brookite TiO2(100) (Pbca, free-standing slab, 6 cation layers), 1 O replaced with 1 NH per face per 28 Å² surface unit cell, indices based on a 9.2 × 5.4 × 5.1 Å unit cell by LDA on r²SCAN+rVV10 geometries (remark: not checked against measurements; these methods wrongly put other TiO2 phases below rutile) → energy relative to the bulk rutile (P42/mnm) phase and free NH3 and H2O at 0 K 497.3 meV per cation, bulk energy difference ΔE (parent crystal minus P42/mnm rutile) -31.7 meV per cation